Computed values

With DFT-PBEsol, we obtain for TiTaRuCu (space group P4mm) a bulk modulus of 210 GPa.
With PET-MAD-S 1.6 (machine-learned potential), we obtain for Li₃Zn intermetallic (space group No. 225) a bulk modulus of 23 GPa.
Calculations on the cesium potassium nickel fluoride CsK₂NiF₅ (space group No. 127) with PBE+U yield a maximum atom-resolved spin moment of 1.780 μ_B.
Calculations on CoGaSn2 (space group Cmce) with DFT-PBE yield a lattice parameter along the a axis of 17.03 Å, a cell parameter along the b axis of 6.081 Å and a lattice constant c of 6.127 Å.